* dissociation of adsorbed BHCl into adsorbed BH and Cl on Rh(111): rev-vdW-DF2 TS B···Cl distance (bond cleavage) 2.01 Å, imaginary frequency of the transition state (magnitude, rigid slab) 81 cm^-1, q_ads(TS), net Bader charge -0.05 e, change in forward activation energy on including zero-point energy -0.02 eV